Cs2PdI4 (P4/mmm) was studied in r²SCAN+rVV10 with independent particles and HSE06's gap, at 589 nm, where its birefringence at 589 nm, if that lies below the direct gap equals 0.419 and its refractive index at 589 nm, if that lies below the direct gap equals 2.04.